{"formula": "monoclinic Sr₃V₂O₈", "sg": "C2", "case": "(100) surface plane, 8.7 Å thick film", "xc": "BLYP", "E_vac − E_VBM [eV]": 5.2}